First-principles data

We ran DFT-r2SCAN on a Zn atom (neighbours O at 1.98, 1.99 and 2.08 Å; H at 1.62 Å; nearest metal Zn at 2.73 Å; 1.62 Å from the defect) at an O vacancy holding two H (charge 0; as two H on metals; the missing O was bonded to 2 In and 2 Zn; nearest metals Zn at 2.0 Å, In at 2.1 Å, Zn at 2.5 Å, In at 2.7 Å and In at 3.4 Å) in amorphous indium zinc oxide with an atomic In:Zn ratio of 1:1 (remark: such values missed their lab check; a learned potential made the glass; the structure isn't a minimum in HSE06) and found that its quadrupole coupling C_Q of ⁶⁷Zn is -18.5 MHz and its field-gradient asymmetry η is 0.69. When a Zn atom (bonded to 4 O at 1.94 to 2.03 Å) in amorphous indium zinc oxide with an atomic In:Zn ratio of 2:1 (pristine structure from quench run 4) is calculated with LAK on r²SCAN geometries (remark: such values missed their lab check; a learned potential made the glass), the quadrupole coupling C_Q of ⁶⁷Zn is 11.3 MHz. We ran LAK on r²SCAN geometries on a Zn atom (with a share of the trapped electrons; neighbours O at 2.06 and 2.06 Å; nearest metal Ga at 2.95 Å; 4.62 Å from the defect) at an O vacancy holding one H (charge -1; as H on metal; the missing O was bonded to 2 In, 1 Ga and 1 Zn; nearest metals Zn at 1.9 Å, In at 2.3 Å, In at 2.3 Å, Ga at 2.5 Å and In at 3.4 Å) in a-In–Ga–Zn–O with cation ratio In:Ga:Zn = 1:2:1 (remark: such values missed their lab check; a learned potential made the glass; it may ionize in a larger cell; metals trap two of the electrons, and in HSE06 such forms are almost never as stable as charge +1) and found that its quadrupole coupling C_Q of ⁶⁷Zn is 29.6 MHz and its field-gradient asymmetry η is 0.26. When a Zn atom (bonded to 4 O; 3.59 Å from the defect) at interstitial H (charge +1; as a hydroxyl; nearest metals In at 2.5 Å, Zn at 2.5 Å, Zn at 2.5 Å, Ga at 2.8 Å and Zn at 3.1 Å) in amorphous InGaZnO4 is calculated with DFT-r2SCAN (remark: such values missed their lab check; a learned potential made the glass), the quadrupole coupling C_Q of ⁶⁷Zn is 20.8 MHz and the field-gradient asymmetry η is 0.46. When a Zn atom (bonded to 4 O; 3.56 Å from the defect) at an O vacancy with one H 2.9 Å away (charge -1; as H on metal; the missing O was bonded to 4 Zn; the metals nearest to the vacant site are Zn at 1.1 Å, Zn at 1.6 Å, Zn at 2.2 Å, Zn at 3.2 Å and Zn at 3.3 Å) in amorphous In-Ga-Zn oxide (In:Ga:Zn = 1:1:4) is calculated with HSE06 on r²SCAN geometries (remark: such values missed their lab check; a learned potential made the glass; metals trap two of the electrons, and in HSE06 such forms are almost never as stable as charge +1; includes a lasting rearrangement of the glass; the sign means little, as η is near 1), the quadrupole coupling C_Q of ⁶⁷Zn is -13.8 MHz. When a Zn atom (bonded to 4 O; to 3 O without the defect; 2.53 Å from the defect) at interstitial H (charge -1; as a hydroxyl; nearest metals Zn at 2.3 Å, Zn at 2.5 Å, Zn at 2.5 Å, Zn at 2.5 Å and In at 2.8 Å) in amorphous In-Zn oxide (In:Zn = 1:5) is calculated with LAK on r²SCAN geometries (remark: such values missed their lab check; a learned potential made the glass; it may ionize in a larger cell; metals trap two of the electrons, and in HSE06 such forms are almost never as stable as charge +1; includes a lasting rearrangement of the glass; the sign means little, as η is near 1), the quadrupole coupling C_Q of ⁶⁷Zn is -24.5 MHz. When a Zn atom (bonded to 4 O; 3.80 Å from the defect) at an O vacancy holding two H (charge +2; as one H on metal and a hydroxyl; the missing O was bonded to 3 Ga; nearest metals Ga at 1.5 Å, Zn at 2.9 Å, Ga at 3.0 Å, Ga at 3.0 Å and Ga at 3.0 Å) in amorphous In-Ga-Zn oxide (In:Ga:Zn = 1:4:1) is calculated with LAK on r²SCAN geometries (remark: such values missed their lab check; a learned potential made the glass; includes a lasting rearrangement of the glass), the quadrupole coupling C_Q of ⁶⁷Zn is -21.0 MHz. We ran HSE06 on r²SCAN geometries on a Zn atom (bonded to 4 O; 2.92 Å from the defect) at an O vacancy (charge 0; the missing O was bonded to 2 In and 1 Zn; nearest metals In at 1.7 Å, In at 1.9 Å, Zn at 2.0 Å, Zn at 2.9 Å and Ga at 3.6 Å) in a-In–Ga–Zn–O with cation ratio In:Ga:Zn = 2:1:2 (remark: such values missed their lab check; a learned potential made the glass) and found that its quadrupole coupling C_Q of ⁶⁷Zn is 14.9 MHz. We ran LAK on r²SCAN geometries on a Zn atom (bonded to 4 O; 3.50 Å from the defect) at an O vacancy holding one H (charge -1; as H on metal; the missing O was bonded to 2 Ga and 2 Zn; nearest metals Ga at 1.6 Å, Ga at 2.1 Å, Zn at 2.4 Å, Zn at 3.3 Å and Zn at 3.4 Å) in amorphous gallium zinc oxide with an atomic Ga:Zn ratio of 2:1 (remark: such values missed their lab check; a learned potential made the glass; metals trap two of the electrons; includes a lasting rearrangement of the glass; the sign means little, as η is near 1) and found that its quadrupole coupling C_Q of ⁶⁷Zn is 14.3 MHz. We ran r²SCAN with semicore states on a Zn atom (bonded to 4 O at 1.99 to 2.05 Å) in amorphous gallium zinc oxide with an atomic Ga:Zn ratio of 1:5 (pristine structure from quench run 7) (remark: such values missed their lab check; a learned potential made the glass) and found that its quadrupole coupling C_Q of ⁶⁷Zn is 31.9 MHz. When a Zn atom (bonded to 5 O; to 4 O without the defect; 3.96 Å from the defect) at an O vacancy (charge +2; the missing O was bonded to 3 In; nearest metals In at 2.3 Å, In at 2.5 Å, In at 2.8 Å, In at 3.0 Å and In at 3.1 Å) in a-In–Ga–Zn–O with cation ratio In:Ga:Zn = 4:1:1 is calculated with HSE06 on r²SCAN geometries (remark: such values missed their lab check; a learned potential made the glass), the quadrupole coupling C_Q of ⁶⁷Zn is 17.5 MHz. We ran r²SCAN with semicore states on a Zn atom (bonded to 4 O at 1.91 to 2.04 Å) in amorphous indium zinc oxide with an atomic In:Zn ratio of 1:2 (pristine structure from quench run 7) (remark: such values missed their lab check; a learned potential made the glass) and found that its quadrupole coupling C_Q of ⁶⁷Zn is -21.5 MHz.